Computed values

## Mg2ZnS3 (Fdd2)
DFT (r2SCAN) results
formation energy: -1.4 eV per atom

## BaPtAs2 (Cmcm)
DFT (r2SCAN) results
shear modulus: 29 GPa
Young's modulus: 77 GPa

## Ni₄Si (I4/m)
DFT (r2SCAN) results
shear modulus: 71 GPa
Young's modulus: 193 GPa

## Zn₃In₂Se₆ (R3)
r²SCAN+rVV10 results
theoretical least direct gap: 1.36 eV

## Ta₄WGeB₂ (I4/mcm)
DFT (r2SCAN) results
density: 15.00 g/cm³
energy above competing phases: -42 meV/atom
cohesive energy: 7.66 eV/atom
states at Fermi level: 0.22 per eV per atom

## Zr₆C₅(101̄) (C2/m)
DFT (r2SCAN) results
work function: 3.4 eV

## In₂GeSe(211) (I4̄2d)
DFT (r2SCAN) results
surface energy: 0.5 J/m²

## KCu₇Ga₈O₁₆(010) (C2/m)
DFT (r2SCAN) results
surface energy: 0.9 J/m²

## Y₂AgHg(110) (Fm3̄m)
DFT (r2SCAN) results
work function: 3.5 eV

## CaYBiSe₄(111) (P2/m)
DFT (r2SCAN) results
ionization energy: 4.8 eV

## GaAl₄Sb₅ (R3m)
r²SCAN+rVV10 results
binding energy of a hydrogen-like donor: 10.5 meV
orbital radius of a hydrogen-like donor: 54.7 Å
static permittivity that screens a point charge: 12.3

## InGaN2 (Pmc21)
hybrid DFT (HSE06) results
complexity factor of the electrons in HSE06: 0.9
electron mass in HSE06, in the lightest direction: 0.14 mₑ
electron mass in HSE06, in the heaviest direction: 0.15 mₑ
least vertical distance from the electrons' band to the next, near its edge, in HSE06: 2.85 eV
assured complexity factor of the electrons in HSE06: 0.9
assured density-of-states mass of the electrons in HSE06: 0.14 mₑ

## LiAg₇Ta₄Nb₄O₂₄(112) (I4mm)
DFT (r2SCAN) results
surface energy: 1.2 J/m²

## B33 ZrPt(010)
r²SCAN+rVV10 results
surface energy: 2.0 J/m²

## MoO₂(NO₃)₂ (P2₁/c)
DD-RSH-CAM with spin-orbit coupling results
theoretical excess of the least direct gap over the band gap by DD-RSH-CAM: 0.00 eV

## VIn31P32 (P-43m)
r²SCAN+rVV10 results
density: 4.71 g/cm³
energy above competing phases: 23 meV/atom
cohesive energy: 3.48 eV/atom

## Sc₂VAl₃ (R3̄m)
DFT (PBEsol) results
formation energy: -0.4 eV per atom

## HfTaSe (P4/nmm), (001) surface
r²SCAN+rVV10 results
surface energy: 0.3 J/m²

## Sc₄HfN₅ (I4/m), neutral vacancy on the nitrogen sublattice (V_N)
DFT (r2SCAN) results
change of the net moment by a vacancy: 0.00 μB

## LuYO₂(O₂) (Cm)
an optimally tuned hybrid (PBE-based) results
tuned share of exact exchange at short range: 34.0 %
spread of the Wannier function that it's tuned on: 1.97 Å²

## Sr₂₃Ca₉O₃₂ (P4/mmm)
r²SCAN0 results
theoretical band gap: 5.9 eV

## LaHfN₂(101̄4) (R3̄m)
DFT (r2SCAN) results
surface energy: 1.1 J/m²

## Cd₅In₂Te₈(100) (I4̄m2)
r²SCAN+rVV10 results
ionization energy: 5.5 eV

## Ca₈Ti₇GeO₂₄ (I4/m)
hybrid DFT (HSE06) results
theoretical band gap: 4.0 eV